amorphous InGaZnO4 of low density (4.75 g/cm³), Zn atom (bonded to 3 O; 3.31 Å from the defect) at an O vacancy (charge +2; the missing O was bonded to 1 In and 1 Ga; nearest metals In at 2.4 Å, Ga at 2.5 Å, In at 3.0 Å, Ga at 3.3 Å and Zn at 3.3 Å) by r2SCAN (remark: such values missed their lab check; a learned potential made the glass; includes a lasting rearrangement of the glass) → QCC C_Q for Zn-67 48.2 MHz, quadrupolar asymmetry 0.37